Relaxed structures from a DFT study of P substituting for Al at the coincidence interface of Al3Sc(111) with N-terminated wurtzite AlN(000-1)

They can include metastable forms and reference structures, such as a clean host or a free molecule. Learned potentials proposed many of the starting structures, and made any amorphous part.

A periodic cell (Al132N52PSc27), relaxed in r2SCAN with the first 42 atoms held:
212
Lattice="11.5584 0 0 -5.7792 10.0099 0 0.4357 -1.8215 26.6868" pbc="T T T"
Al 9.463 2.091 21.524
N 1.896 -0.734 21.646
N 5.02 0.044 21.645
N 8.093 0.797 21.587
N -0.288 1.554 21.588
N 5.932 3.157 21.632
N -2.54 3.924 21.591
N 0.586 4.606 21.641
N 3.678 5.422 21.628
N -1.651 6.96 21.646
N 4.521 8.515 21.634
N 2.839 2.342 21.706
N 6.767 6.238 21.708
N 1.432 7.695 21.701
Al 0.093 -0.245 22.242
Al 3.24 0.523 22.241
Al 6.345 1.363 22.238
Al 4.173 3.673 22.249
Al -1.172 5.153 22.244
Al 1.919 5.875 22.246
Al 4.947 6.727 22.242
Al -3.413 7.491 22.241
Al -0.34 8.261 22.237
Al 8.54 -0.987 22.253
Al 1.031 2.829 22.266
Al 7.252 4.425 22.26
Al 2.216 -0.417 24.783
Al 5.123 -0.433 24.786
Al 5.075 4.538 24.823
Al 2.209 4.629 24.821
Al -2.12 7.066 24.789
Al 3.72 7.064 24.816
Al 8.05 -0.421 24.884
Al 10.939 -0.405 24.853
Al 6.552 2.018 24.858
Al 0.74 2.106 24.886
Sc 3.612 2.074 24.883
Al 7.989 4.525 24.888
Al -0.712 4.599 24.859
Sc 6.587 7.032 24.88
Sc 0.801 7.121 24.885
Sc 9.444 2.069 24.973
Al 3.229 2.225 0.541
Al 4.667 4.72 0.525
Al 1.765 4.757 0.544
Al 0.321 7.246 0.527
Al 6.1 7.217 0.542
Al -3.995 9.749 0.538
Al -1.122 9.74 0.54
Al 1.805 9.739 0.542
Al 4.683 9.745 0.522
Sc 6.121 2.2 0.583
Al 9.022 2.222 0.58
Sc 0.358 2.257 0.585
Al 7.54 4.719 0.578
Al -1.116 4.756 0.58
Sc -2.589 7.247 0.584
Sc 3.223 7.238 0.581
Al 0.333 0.573 2.927
Sc 3.218 0.572 2.923
Al 6.11 0.566 2.929
Sc 9.006 0.562 2.925
Al 1.774 3.079 2.928
Al 4.664 3.066 2.932
Al -2.569 5.575 2.949
Sc 0.328 5.586 2.925
Al 3.214 5.578 2.932
Sc 6.096 5.571 2.92
Al -4.014 8.076 2.923
Al -1.124 8.081 2.93
Al 1.776 8.08 2.932
Al 4.66 8.074 2.925
Al -1.115 3.076 2.952
Al 7.552 3.065 2.954
Al 1.753 1.41 5.29
Al 4.669 1.416 5.302
Al 7.545 1.405 5.318
Al 10.431 1.403 5.313
Al 0.328 3.928 5.311
Sc 3.211 3.912 5.298
Al 6.098 3.913 5.311
Sc 8.99 3.913 5.343
Al -1.119 6.415 5.31
Al 1.764 6.418 5.309
Al 4.645 6.426 5.294
Al 7.53 6.411 5.305
Al -2.57 8.915 5.3
Sc 0.323 8.919 5.288
Al 3.207 8.926 5.311
Sc 6.094 8.911 5.281
Al 3.205 2.197 7.643
Al 4.655 4.792 7.628
Al 4.596 -0.25 7.665
Al 7.492 -0.259 7.693
Al 1.783 -0.221 7.665
Al 10.438 -0.226 7.677
Al 8.983 2.23 7.708
Sc 0.33 2.3 7.677
Sc 6.094 2.26 7.72
Al -1.133 4.749 7.72
Al 1.793 4.746 7.685
Al 7.538 4.744 7.712
Sc -2.619 7.219 7.67
Al 0.284 7.25 7.663
Sc 3.2 7.271 7.697
Al 6.09 7.29 7.69
P 4.585 3.07 9.738
Al 0.457 0.699 9.934
Al -1.313 8.169 9.925
Al 2.023 3.057 9.984
Al 1.658 8.06 10.031
Al -4.092 8.315 10.022
Al 5.859 0.476 10.065
Sc 8.854 0.571 10.112
Al -1.128 3.077 10.136
Al 7.601 3.076 10.111
Sc 0.351 5.519 10.079
Al 3.233 5.632 10.065
Sc 6.116 5.608 10.064
Al 4.647 8.18 10.052
Al -2.579 5.588 10.159
Sc 3.172 0.47 12.001
Sc 4.109 3.74 12.156
Sc 0.078 -0.567 12.315
Al 0.807 2.677 12.313
Al -3.19 7.385 12.332
Sc -0.014 8.416 12.301
Al 6.487 1.572 12.385
Al 7.371 4.379 12.44
Al -1.265 4.978 12.424
Al 1.915 6.195 12.424
Al 4.765 6.617 12.405
Al 2.96 8.841 12.435
Al 9.345 2.214 12.454
N 3.248 0.529 14.162
N 6.397 1.309 14.323
N 0.995 2.84 14.253
N 4.121 3.624 14.294
N -1.19 5.152 14.345
N 5.018 6.688 14.348
N -3.414 7.44 14.27
N 0.134 -0.256 14.386
N 9.467 2.066 14.379
N 7.248 4.41 14.365
N 1.906 5.92 14.355
N -0.3 8.256 14.361
N 2.808 9.014 14.39
Al 1.943 -0.753 14.807
Al 5.014 0.051 14.818
Al 2.798 2.322 14.766
Al 5.896 3.12 14.823
Al 0.587 4.636 14.837
Al 6.794 6.196 14.847
Al -1.626 6.959 14.84
Al 8.148 0.786 14.894
Al -0.317 1.544 14.863
Al -2.534 3.873 14.872
Al 3.68 5.401 14.86
Al 1.474 7.722 14.877
Al 4.571 8.473 14.895
N 1.937 -0.75 16.724
N 5.01 0.045 16.729
N 2.796 2.321 16.694
N 5.905 3.116 16.739
N 0.584 4.631 16.746
N -1.649 6.957 16.747
N 8.138 0.802 16.817
N -0.315 1.57 16.791
N -2.534 3.872 16.801
N 3.685 5.411 16.767
N 6.8 6.206 16.751
N 1.459 7.718 16.772
N 4.572 8.483 16.787
Al 8.57 -1.021 17.301
Al 0.148 -0.252 17.261
Al 3.24 0.546 17.285
Al 6.333 1.327 17.278
Al 9.471 2.083 17.337
Al 1.046 2.848 17.28
Al 4.123 3.609 17.271
Al 7.226 4.41 17.276
Al -1.185 5.17 17.279
Al 1.907 5.924 17.297
Al 5.021 6.69 17.305
Al -3.42 7.469 17.295
Al -0.319 8.251 17.276
N 8.55 -1.029 19.199
N 0.142 -0.257 19.17
N 3.235 0.547 19.194
N 6.319 1.327 19.178
N 1.064 2.848 19.183
N 4.13 3.618 19.184
N 7.221 4.433 19.183
N -1.18 5.186 19.18
N 1.901 5.923 19.201
N 5.013 6.703 19.207
N -3.427 7.472 19.203
N -0.319 8.254 19.192
N 9.468 2.087 19.333
Al 1.913 -0.747 19.743
Al 5.006 0.034 19.74
Al 8.048 0.734 19.679
Al -0.21 1.533 19.681
Al 5.907 3.133 19.737
Al -2.562 3.991 19.68
Al 0.587 4.634 19.745
Al 3.681 5.414 19.733
Al -1.643 6.973 19.741
Al 4.557 8.495 19.737
Al 2.83 2.341 19.773
Al 6.777 6.22 19.772
Al 1.441 7.7 19.765

A periodic cell (Al132N52PSc27), relaxed in r2SCAN with the first 42 atoms held:
212
Lattice="11.5584 0 0 -5.7792 10.0099 0 0.4357 -1.8215 26.6868" pbc="T T T"
Al 9.463 2.091 21.524
N 1.896 -0.734 21.646
N 5.02 0.044 21.645
N 8.093 0.797 21.587
N -0.288 1.554 21.588
N 5.932 3.157 21.632
N -2.54 3.924 21.591
N 0.586 4.606 21.641
N 3.678 5.422 21.628
N -1.651 6.96 21.646
N 4.521 8.515 21.634
N 2.839 2.342 21.706
N 6.767 6.238 21.708
N 1.432 7.695 21.701
Al 0.093 -0.245 22.242
Al 3.24 0.523 22.241
Al 6.345 1.363 22.238
Al 4.173 3.673 22.249
Al -1.172 5.153 22.244
Al 1.919 5.875 22.246
Al 4.947 6.727 22.242
Al -3.413 7.491 22.241
Al -0.34 8.261 22.237
Al 8.54 -0.987 22.253
Al 1.031 2.829 22.266
Al 7.252 4.425 22.26
Al 2.216 -0.417 24.783
Al 5.123 -0.433 24.786
Al 5.075 4.538 24.823
Al 2.209 4.629 24.821
Al -2.12 7.066 24.789
Al 3.72 7.064 24.816
Al 8.05 -0.421 24.884
Al 10.939 -0.405 24.853
Al 6.552 2.018 24.858
Al 0.74 2.106 24.886
Sc 3.612 2.074 24.883
Al 7.989 4.525 24.888
Al -0.712 4.599 24.859
Sc 6.587 7.032 24.88
Sc 0.801 7.121 24.885
Sc 9.444 2.069 24.973
Al 3.247 2.226 0.544
Al 4.684 4.721 0.526
Al 1.783 4.757 0.546
Al 0.337 7.247 0.531
Al 6.119 7.218 0.547
Al -3.976 9.749 0.543
Al -1.104 9.739 0.545
Al 1.819 9.738 0.546
Al 4.7 9.747 0.527
Sc 6.141 2.199 0.585
Al 9.041 2.225 0.583
Sc 0.376 2.257 0.584
Al 7.559 4.723 0.584
Al -1.099 4.758 0.585
Sc -2.568 7.248 0.595
Sc 3.241 7.24 0.585
Al 0.365 0.578 2.933
Sc 3.25 0.57 2.933
Al 6.143 0.561 2.938
Sc 9.036 0.565 2.928
Al 1.807 3.082 2.924
Al 4.699 3.067 2.927
Sc 0.361 5.588 2.93
Al 3.247 5.579 2.929
Sc 6.131 5.577 2.93
Al -3.976 8.077 2.94
Al 1.805 8.078 2.946
Al 4.693 8.076 2.931
Al -1.083 3.083 2.956
Al 7.589 3.073 2.955
Al -2.533 5.584 2.972
Al -1.092 8.08 2.956
Al 1.8 1.418 5.299
Al 4.713 1.424 5.29
Al 7.604 1.395 5.308
Al 10.476 1.414 5.312
Al 0.374 3.94 5.313
Sc 3.261 3.919 5.274
Al 6.155 3.934 5.311
Al -1.076 6.425 5.347
Al 1.813 6.417 5.321
Al 4.712 6.417 5.309
Al 7.602 6.437 5.345
Al -2.534 8.911 5.341
Sc 0.358 8.913 5.336
Al 3.254 8.916 5.309
Sc 6.132 8.919 5.279
Sc 9.044 3.922 5.363
Al 1.791 -0.183 7.645
Al 3.301 2.219 7.639
Sc 6.219 2.232 7.648
Al 7.575 -0.296 7.698
Al 4.642 -0.186 7.688
Al 10.49 -0.222 7.665
Al 9.047 2.242 7.717
Sc 0.364 2.323 7.678
Al 1.889 4.726 7.691
Al 4.757 4.744 7.663
Al 7.61 4.785 7.724
Al 0.417 7.188 7.703
Sc 3.311 7.241 7.689
Al 6.192 7.319 7.708
Al -1.065 4.791 7.762
Sc -2.495 7.301 7.829
Al 0.448 0.712 9.926
Al 4.773 2.928 9.884
Al 5.998 0.421 10.011
Al 2.103 2.958 10.023
Al 3.387 5.513 10.038
P -1.684 8.909 9.992
Sc 8.926 0.561 10.092
Al 7.621 3.089 10.088
Sc 0.488 5.383 10.12
Sc 6.238 5.704 10.119
Al 1.8 7.968 10.059
Al 4.667 8.171 10.058
Al -4.067 8.42 10.109
Al -1.105 3.043 10.158
Al -2.501 5.55 10.194
Sc 3.144 0.587 11.908
Sc -0.242 8.091 12.056
Sc 0.033 -0.527 12.315
Al 6.401 1.579 12.339
Al 0.796 2.759 12.325
Sc 3.865 3.83 12.289
Al 9.304 2.201 12.442
Al -1.248 4.965 12.441
Al 1.969 6.17 12.417
Al 4.774 6.646 12.438
Al -3.383 7.233 12.364
Al 2.941 8.866 12.441
Al 7.383 4.383 12.453
N 3.216 0.53 14.142
N -0.336 8.237 14.232
N 6.355 1.326 14.271
N 0.971 2.847 14.277
N -3.465 7.426 14.291
N 0.109 -0.247 14.385
N 9.44 2.064 14.365
N 4.087 3.625 14.355
N 7.22 4.394 14.377
N -1.209 5.143 14.357
N 1.883 5.935 14.356
N 4.994 6.689 14.382
N 2.768 9.02 14.383
Al 4.988 0.021 14.742
Al 1.921 -0.752 14.798
Al 2.766 2.298 14.791
Al 5.869 3.115 14.843
Al 0.57 4.644 14.849
Al -1.654 6.963 14.808
Al 1.417 7.739 14.838
Al 8.108 0.793 14.874
Al -0.343 1.55 14.866
Al -2.555 3.867 14.877
Al 3.652 5.423 14.891
Al 6.761 6.183 14.871
Al 4.541 8.481 14.889
N 1.917 -0.751 16.718
N 4.996 0.032 16.686
N 2.774 2.312 16.709
N 5.887 3.108 16.749
N -1.663 6.963 16.727
N 1.427 7.725 16.749
N 8.111 0.807 16.799
N -0.337 1.572 16.793
N -2.551 3.87 16.804
N 0.57 4.636 16.754
N 3.662 5.416 16.788
N 6.779 6.197 16.769
N 4.548 8.489 16.785
Al 8.543 -1.019 17.286
Al 0.13 -0.251 17.258
Al 3.231 0.535 17.274
Al 6.309 1.315 17.271
Al 9.449 2.081 17.336
Al 1.026 2.849 17.284
Al 4.102 3.607 17.273
Al 7.21 4.403 17.285
Al -1.201 5.175 17.272
Al 1.883 5.936 17.297
Al 5.003 6.697 17.31
Al -3.435 7.468 17.287
Al -0.339 8.253 17.272
N 8.536 -1.028 19.19
N 0.134 -0.257 19.168
N 3.229 0.543 19.188
N 6.306 1.321 19.173
N 1.053 2.849 19.186
N 4.119 3.618 19.187
N 7.211 4.429 19.189
N -1.191 5.189 19.176
N 1.888 5.93 19.202
N 5.002 6.706 19.21
N -3.434 7.471 19.199
N -0.331 8.255 19.189
N 9.457 2.084 19.332
Al 1.906 -0.748 19.739
Al 4.996 0.032 19.742
Al 8.037 0.733 19.679
Al -0.218 1.532 19.679
Al 5.897 3.13 19.736
Al -2.57 3.99 19.68
Al 0.577 4.636 19.743
Al 3.671 5.416 19.731
Al -1.653 6.974 19.74
Al 4.546 8.498 19.735
Al 2.822 2.338 19.77
Al 6.769 6.22 19.769
Al 1.431 7.704 19.765

A periodic cell (Al132N52PSc27), relaxed in r2SCAN with the first 42 atoms held:
212
Lattice="11.5584 0 0 -5.7792 10.0099 0 0.4357 -1.8215 26.6868" pbc="T T T"
Al 9.463 2.091 21.524
N 1.896 -0.734 21.646
N 5.02 0.044 21.645
N 8.093 0.797 21.587
N -0.288 1.554 21.588
N 5.932 3.157 21.632
N -2.54 3.924 21.591
N 0.586 4.606 21.641
N 3.678 5.422 21.628
N -1.651 6.96 21.646
N 4.521 8.515 21.634
N 2.839 2.342 21.706
N 6.767 6.238 21.708
N 1.432 7.695 21.701
Al 0.093 -0.245 22.242
Al 3.24 0.523 22.241
Al 6.345 1.363 22.238
Al 4.173 3.673 22.249
Al -1.172 5.153 22.244
Al 1.919 5.875 22.246
Al 4.947 6.727 22.242
Al -3.413 7.491 22.241
Al -0.34 8.261 22.237
Al 8.54 -0.987 22.253
Al 1.031 2.829 22.266
Al 7.252 4.425 22.26
Al 2.216 -0.417 24.783
Al 5.123 -0.433 24.786
Al 5.075 4.538 24.823
Al 2.209 4.629 24.821
Al -2.12 7.066 24.789
Al 3.72 7.064 24.816
Al 8.05 -0.421 24.884
Al 10.939 -0.405 24.853
Al 6.552 2.018 24.858
Al 0.74 2.106 24.886
Sc 3.612 2.074 24.883
Al 7.989 4.525 24.888
Al -0.712 4.599 24.859
Sc 6.587 7.032 24.88
Sc 0.801 7.121 24.885
Sc 9.444 2.069 24.973
Al 3.23 2.206 0.54
Al 1.767 4.737 0.544
Al 4.669 4.701 0.526
Al 0.324 7.226 0.523
Al 6.102 7.197 0.543
Al -3.993 9.73 0.539
Al -1.12 9.72 0.538
Al 1.807 9.719 0.541
Al 4.686 9.727 0.524
Sc 0.361 2.236 0.584
Sc 6.124 2.18 0.579
Al 9.026 2.205 0.577
Al -1.112 4.736 0.581
Al 7.542 4.701 0.578
Sc -2.587 7.227 0.586
Sc 3.227 7.218 0.581
Al 0.337 0.54 2.932
Sc 3.22 0.536 2.922
Al 6.116 0.53 2.922
Sc 9.01 0.527 2.92
Al 1.779 3.042 2.928
Al 4.667 3.029 2.928
Al 7.559 3.032 2.946
Al 3.217 5.541 2.931
Sc 6.102 5.535 2.924
Sc 0.334 5.551 2.925
Al -4.008 8.041 2.927
Al -1.118 8.046 2.927
Al 1.781 8.042 2.926
Al 4.666 8.038 2.93
Al -1.107 3.042 2.953
Al -2.562 5.54 2.951
Al 7.565 1.347 5.302
Al 1.76 1.367 5.301
Al 4.667 1.359 5.298
Al 10.444 1.356 5.313
Al 0.332 3.863 5.319
Sc 3.214 3.862 5.287
Al 6.105 3.866 5.307
Sc 8.996 3.863 5.342
Al -1.109 6.365 5.311
Al 1.766 6.357 5.311
Al 4.659 6.361 5.305
Al 7.536 6.363 5.31
Al -2.555 8.858 5.289
Sc 0.337 8.865 5.279
Al 3.214 8.853 5.291
Sc 6.107 8.867 5.298
Al 1.814 -0.291 7.644
Al 10.403 -0.336 7.63
Al 4.622 -0.315 7.66
Al 7.521 -0.341 7.687
Al 3.235 2.136 7.667
Sc 0.313 2.178 7.725
Sc 6.156 2.163 7.663
Al 8.999 2.185 7.708
Al 1.797 4.648 7.692
Al -1.102 4.694 7.709
Al 4.677 4.661 7.662
Al 7.552 4.684 7.717
Sc -2.616 7.176 7.677
Al 0.297 7.186 7.674
Sc 3.202 7.175 7.694
Al 6.091 7.218 7.683
P 0.337 0.453 9.737
Al 4.681 2.823 9.915
Al -1.298 8.096 9.931
Al 5.946 0.345 10.021
Al 3.29 5.447 10.03
Al 1.697 7.977 10.046
Al -4.126 8.263 9.979
Sc 8.962 0.522 10.065
Al 1.984 2.878 10.064
Al 7.545 3.01 10.147
Al -1.143 3.075 10.125
Sc 0.396 5.419 10.11
Al -2.562 5.53 10.147
Sc 6.144 5.585 10.077
Al 4.607 8.028 10.058
Sc 3.342 0.545 12.005
Sc 0.032 -0.291 12.164
Sc 3.844 3.823 12.3
Al -3.183 7.402 12.299
Sc 0.001 8.393 12.302
Al 6.322 1.572 12.35
Al 9.4 2.204 12.447
Al 0.727 2.826 12.383
Al 7.416 4.43 12.423
Al -1.265 4.989 12.447
Al 1.973 6.192 12.423
Al 4.781 6.612 12.423
Al 2.988 8.865 12.416
N 3.248 0.569 14.164
N -3.415 7.477 14.233
N 0.129 -0.215 14.314
N 6.379 1.356 14.297
N 0.995 2.895 14.318
N 7.241 4.428 14.343
N 8.581 -0.967 14.369
N 9.448 2.088 14.375
N 4.107 3.65 14.362
N -1.199 5.183 14.368
N 1.901 5.961 14.369
N 5.024 6.722 14.356
N -0.297 8.278 14.362
Al 1.922 -0.718 14.769
Al 5.011 0.075 14.806
Al -0.323 1.571 14.846
Al 2.779 2.338 14.814
Al 5.894 3.152 14.841
Al 6.798 6.225 14.832
Al -1.633 6.991 14.837
Al 8.131 0.815 14.878
Al -2.541 3.893 14.872
Al 0.581 4.683 14.866
Al 3.677 5.452 14.883
Al 1.475 7.753 14.887
Al 4.587 8.518 14.86
N 1.926 -0.728 16.7
N 5.007 0.067 16.723
N 2.79 2.336 16.722
N 5.907 3.137 16.748
N 6.804 6.225 16.739
N -1.656 6.985 16.745
N 8.127 0.821 16.804
N -0.323 1.586 16.783
N -2.539 3.89 16.8
N 0.58 4.664 16.769
N 3.683 5.441 16.782
N 1.459 7.745 16.778
N 4.573 8.513 16.765
Al 8.573 -0.998 17.295
Al 0.144 -0.23 17.259
Al 3.235 0.557 17.284
Al 6.329 1.344 17.281
Al 9.464 2.099 17.33
Al 1.034 2.869 17.281
Al 4.12 3.631 17.274
Al 7.227 4.432 17.281
Al -1.193 5.194 17.28
Al 1.904 5.95 17.309
Al 5.025 6.72 17.297
Al -3.425 7.495 17.289
Al -0.322 8.273 17.274
N 8.552 -1.016 19.195
N 0.142 -0.245 19.168
N 3.232 0.554 19.194
N 6.317 1.337 19.179
N 1.058 2.859 19.185
N 4.129 3.63 19.187
N 7.219 4.446 19.186
N -1.186 5.199 19.182
N 1.9 5.938 19.209
N 5.014 6.719 19.202
N -3.43 7.486 19.198
N -0.32 8.266 19.192
N 9.464 2.095 19.33
Al 1.911 -0.737 19.744
Al 5.003 0.043 19.742
Al 8.046 0.743 19.68
Al -0.213 1.544 19.68
Al 5.905 3.143 19.737
Al -2.563 3.999 19.682
Al 0.584 4.645 19.744
Al 3.682 5.427 19.732
Al -1.646 6.985 19.74
Al 4.557 8.507 19.738
Al 2.827 2.35 19.77
Al 6.777 6.232 19.772
Al 1.441 7.713 19.765

A periodic cell (Al132N52PSc27), relaxed in r2SCAN with the first 42 atoms held:
212
Lattice="11.5584 0 0 -5.7792 10.0099 0 0.4357 -1.8215 26.6868" pbc="T T T"
Al 9.463 2.091 21.524
N 1.896 -0.734 21.646
N 5.02 0.044 21.645
N 8.093 0.797 21.587
N -0.288 1.554 21.588
N 5.932 3.157 21.632
N -2.54 3.924 21.591
N 0.586 4.606 21.641
N 3.678 5.422 21.628
N -1.651 6.96 21.646
N 4.521 8.515 21.634
N 2.839 2.342 21.706
N 6.767 6.238 21.708
N 1.432 7.695 21.701
Al 0.093 -0.245 22.242
Al 3.24 0.523 22.241
Al 6.345 1.363 22.238
Al 4.173 3.673 22.249
Al -1.172 5.153 22.244
Al 1.919 5.875 22.246
Al 4.947 6.727 22.242
Al -3.413 7.491 22.241
Al -0.34 8.261 22.237
Al 8.54 -0.987 22.253
Al 1.031 2.829 22.266
Al 7.252 4.425 22.26
Al 2.216 -0.417 24.783
Al 5.123 -0.433 24.786
Al 5.075 4.538 24.823
Al 2.209 4.629 24.821
Al -2.12 7.066 24.789
Al 3.72 7.064 24.816
Al 8.05 -0.421 24.884
Al 10.939 -0.405 24.853
Al 6.552 2.018 24.858
Al 0.74 2.106 24.886
Sc 3.612 2.074 24.883
Al 7.989 4.525 24.888
Al -0.712 4.599 24.859
Sc 6.587 7.032 24.88
Sc 0.801 7.121 24.885
Sc 9.444 2.069 24.973
Al 3.255 2.234 0.541
Al 4.691 4.73 0.521
Al 1.791 4.77 0.542
Al 6.127 7.227 0.54
Al 0.347 7.255 0.526
Al 1.829 9.747 0.539
Al -3.969 9.758 0.537
Al -1.097 9.75 0.541
Al 4.71 9.756 0.518
Sc 6.148 2.208 0.578
Al 9.05 2.233 0.574
Sc 0.386 2.268 0.579
Al 7.566 4.731 0.575
Al -1.09 4.769 0.577
Sc 3.25 7.249 0.583
Sc -2.561 7.258 0.583
Al 0.384 0.593 2.919
Sc 3.264 0.588 2.923
Al 6.159 0.58 2.927
Sc 9.057 0.579 2.909
Al -1.063 3.099 2.941
Al 1.826 3.101 2.917
Al 4.711 3.085 2.924
Al 7.606 3.089 2.934
Sc 0.378 5.608 2.924
Al 3.261 5.6 2.932
Sc 6.144 5.594 2.916
Al -3.957 8.093 2.928
Al -1.072 8.1 2.936
Al 1.825 8.097 2.938
Al 4.711 8.092 2.923
Al -2.518 5.6 2.95
Al 1.826 1.441 5.279
Al 4.725 1.43 5.291
Al 7.626 1.427 5.269
Al 10.502 1.428 5.29
Sc 3.279 3.943 5.283
Sc 9.062 3.945 5.329
Al 0.397 3.962 5.297
Al 6.171 3.96 5.279
Al 1.831 6.449 5.324
Al 7.61 6.447 5.316
Al -1.049 6.45 5.323
Al 4.716 6.453 5.303
Al -2.498 8.936 5.308
Sc 0.39 8.943 5.309
Al 3.284 8.933 5.299
Sc 6.175 8.94 5.268
Al 1.88 -0.178 7.644
Al 7.631 -0.216 7.63
Al 10.541 -0.217 7.641
Sc 0.402 2.318 7.632
Sc 6.25 2.301 7.583
Al 4.78 4.825 7.613
Al 4.697 -0.209 7.737
Al 3.315 2.238 7.658
Al 9.098 2.284 7.674
Al -1.03 4.806 7.701
Al 1.871 4.78 7.685
Al 7.656 4.808 7.72
Sc -2.488 7.288 7.722
Al 0.375 7.311 7.74
Al 6.194 7.33 7.682
Sc 3.268 7.301 7.756
Al 4.779 3.108 9.77
Al 6.14 0.623 9.879
Al 0.525 0.708 9.908
Sc 9.056 0.582 10.01
Al 2.02 3.062 9.968
Al 4.762 8.197 10.019
Al -3.929 8.387 10.023
Al -1.048 3.098 10.068
Al 7.672 3.094 10.113
Sc 0.438 5.526 10.079
Al 3.358 5.602 10.108
Sc 6.251 5.713 10.108
Al -2.446 5.665 10.157
Al 1.692 8.137 10.24
Al -1.141 8.194 10.31
P 5.095 1.721 11.716
Sc 2.971 0.416 12.079
Sc 0.099 -0.539 12.31
Al 0.759 2.702 12.319
Sc 3.788 3.769 12.283
Al -3.535 7.264 12.34
Al 9.363 2.173 12.405
Al 7.532 4.476 12.389
Al -1.198 4.908 12.408
Al 1.868 6.219 12.394
Al 4.827 6.652 12.426
Al 3.181 8.87 12.377
Sc 6.277 -0.386 12.619
N 3.157 0.498 14.266
N 9.421 2.046 14.346
N 0.958 2.845 14.276
N 7.215 4.341 14.29
N -1.2 5.167 14.321
N 1.876 5.96 14.312
N -3.447 7.41 14.267
N -0.316 8.323 14.308
N 2.724 9.013 14.315
N 0.09 -0.265 14.394
N 6.318 1.179 14.425
N 4.062 3.611 14.352
N 4.987 6.658 14.37
Al 1.88 -0.788 14.847
Al 2.741 2.289 14.823
Al 5.869 3.015 14.777
Al -2.552 3.859 14.839
Al 0.564 4.651 14.83
Al 6.765 6.136 14.84
Al -1.618 6.995 14.783
Al 4.906 0.028 14.948
Al 8.088 0.787 14.907
Al -0.36 1.538 14.862
Al 3.646 5.406 14.889
Al 1.401 7.741 14.886
Al 4.521 8.462 14.863
N 2.761 2.309 16.734
N 5.884 3.1 16.72
N 0.567 4.639 16.739
N 6.779 6.174 16.74
N -1.667 6.958 16.718
N 1.886 -0.779 16.754
N 4.947 0.016 16.825
N 8.131 0.788 16.832
N -0.343 1.566 16.791
N -2.554 3.863 16.776
N 3.65 5.407 16.781
N 1.429 7.718 16.777
N 4.529 8.472 16.764
Al 8.545 -1.029 17.314
Al 0.104 -0.264 17.261
Al 3.183 0.528 17.323
Al 6.309 1.31 17.259
Al 9.45 2.079 17.339
Al 1.014 2.851 17.285
Al 4.107 3.597 17.265
Al 7.203 4.382 17.27
Al -1.21 5.171 17.258
Al 1.881 5.925 17.311
Al 5 6.683 17.294
Al -3.441 7.444 17.29
Al -0.351 8.232 17.304
N 8.535 -1.037 19.207
N 0.117 -0.263 19.171
N 3.204 0.542 19.222
N 6.307 1.322 19.174
N 1.043 2.849 19.186
N 4.12 3.613 19.184
N 7.21 4.422 19.179
N -1.196 5.182 19.168
N 1.886 5.92 19.209
N 5.002 6.7 19.199
N -3.439 7.458 19.201
N -0.333 8.238 19.211
N 9.456 2.087 19.335
Al 1.892 -0.759 19.744
Al 4.991 0.031 19.734
Al 8.035 0.733 19.677
Al -0.224 1.53 19.68
Al 5.896 3.123 19.734
Al -2.573 3.987 19.68
Al 0.571 4.632 19.746
Al 3.672 5.409 19.73
Al -1.658 6.964 19.745
Al 4.542 8.489 19.741
Al 2.814 2.341 19.774
Al 6.766 6.21 19.769
Al 1.428 7.695 19.774
